DFT results

We ran r²SCAN on IrCo2NiSi8 [C2/m] and found that its density of states within about 0.4 eV of the Fermi level is 0.254 states/eV per atom. We ran SCAN on WSiC2 [Cm] (-2.4% (001) biaxial strain) and found that its density of states within about 0.4 eV of the Fermi level is 0.306 states/eV per atom. We ran GGA-PBEsol on Co2Pd3Ni3Ge8 [Pm] (+1.6% biaxial strain in the (100) plane) and found that its density of states within about 0.4 eV of the Fermi level is 0.404 states/eV per atom. We ran GGA-PBEsol on Au3PdCu4Sn4 [Amm2] and found that its density of states within about 0.4 eV of the Fermi level is 0.301 states/eV per atom. We ran r²SCAN on Pd8Ge3Si [Pmm2] (under 8 GPa pressure) and found that its density of states within about 0.4 eV of the Fermi level is 0.404 states/eV per atom. When FeB-type HfSi [Pnma] is calculated with GGA-PBE, the density of states within about 0.4 eV of the Fermi level is 0.270 states/eV per atom. We ran rSCAN on MnB2 [P6/mmm] and found that its density of states within about 0.4 eV of the Fermi level is 0.108 states/eV per atom and its largest spin moment on one atom is 2.960 μB. In the lab, it shows an ordered moment of 2.6 μB (for Mn, 77 K). We ran r2SCAN+rVV10 on PdPtGeSi [Pm] and found that its density of states within about 0.4 eV of the Fermi level is 0.245 states/eV per atom. We ran revTPSS on BaHfNi4Al6 [P6/mmm] and found that its density of states within about 0.4 eV of the Fermi level is 0.584 states/eV per atom. When Mo3ReS4Se4 [P3m1] (+1% biaxial strain in the (0001) plane) is calculated with RPBE (remark: doubtful), the density of states within about 0.4 eV of the Fermi level is 0.278 states/eV per atom. We ran LAK on Ti2TaNbAl12 [Pmmm] (+2% [100] uniaxial strain) and found that its density of states within about 0.4 eV of the Fermi level is 0.285 states/eV per atom. We ran WC on Fe6Co5Ni [Cmmm] (+1% (001) biaxial strain) and found that its density of states within about 0.4 eV of the Fermi level is 0.941 states/eV per atom, its spin polarisation near the Fermi level is -66.25 % and its largest spin moment on one atom is 2.787 μB. When MoFe2Al [I4/mmm] (-1.5% (001) biaxial strain) is calculated with r²SCAN, the density of states within about 0.4 eV of the Fermi level is 0.567 states/eV per atom, the largest spin moment on one atom is 2.170 μB, the energy relative to the unstrained cell is 5.243 meV/atom and the mean in-plane stress, positive in tension is -4.361 GPa. When Si3C2Ge [Cmc2_1] (under 4 GPa pressure) is calculated with GGA-PBE (remark: doubtful), the density of states within about 0.4 eV of the Fermi level is 0.207 states/eV per atom. We ran LDA on TaW3S7Se [P3m1] and found that its density of states within about 0.4 eV of the Fermi level is 0.196 states/eV per atom. When Zr2GeSiTe8 [Pmmm] is calculated with GGA-PBEsol, the density of states within about 0.4 eV of the Fermi level is 0.602 states/eV per atom.